According to r2SCAN + transition-state theory with r2SCAN vibrations, hafnium–silicon divacancy in hafnium disilicide in Cmcm (remark: this method missed its lab check on diffusion in compounds; a lower path may exist) has a log10(D_defect,c / cm² s⁻¹) at 300 °C of -21.7.
According to r2SCAN with HSE06 band edges, Ge on La's site in hexagonal La2O3 in P-3m1 (remark: this method missed its lab check) has an upper limit of the stable charge-state range of 1 e and a lowest stable charge state of -1 e.
According to rev-vdW-DF2, isolated Mo atom on defective free-standing ML 1H-NbS2 (one V_S, upper S sublayer) (remark: not checked against measurements) has an activation energy for penetration of the sheet from its lowest-energy site of 1.86 eV.
According to r2SCAN+rVV10, the reaction butanal → C4H7O* + H* (by C-H scission) on amorphous WO3 with 4.1 OH per nm² (a model of tungsten's native oxide) (1.46 nm² cell) (remark: an unconfirmed saddle; its electronic state is in doubt; one patch of a glass that a learned potential made) has a lower bound on the imaginary frequency of the transition state of 147 cm^-1.
At the DD-r2SCAN level, Ta in an interstitial position in 4H-silicon carbide (spin-polarized, total moment 0 μB at charge state +1 and 1 μB at charge state 0) (remark: a lower electronic state was found; other motions may carry the capture; such barriers missed their lab check, and real ones can be far lower) shows an activation barrier for capture of an electron at charge +1, Marcus model of 0.10 eV.
According to ωB97M-V/C-PCM//B3LYP-D4, the aqueous oxidation of the Ge-H bond of GeH(SiH3)(OH)-H (a cluster model of SiGe) by HO2⁻ (3 further explicit waters, etchant at 1 mol/L, multistep oxidation) (remark: this method missed its lab check; no saddle was found, so a constrained structure stands in for it) has a relative Gibbs energy of TS1 (Ge-O formation, 25 °C, separated reactants taken as zero) of 15.8 kJ mol⁻¹.
According to B2GP-PLYP-D3(BJ)//ωB97X-D3(BJ), the gas-phase dissociative electron attachment e⁻ + Mg(OH)(OEt) → Mg(OH)⁻ + OEt (remark: not checked against measurements; a structure keeps a stray imaginary mode) has a 0 K thermochemical limit for the reaction of 2.99 eV.
According to B2GP-PLYP-D3(BJ)//ωB97X-D3(BJ), the gas-phase dissociative electron attachment e⁻ + MoO2Cl(NMe2) → MoO2(NMe2) + Cl⁻ (remark: not checked against measurements) has a 0 K thermochemical limit for the reaction of 1.00 eV.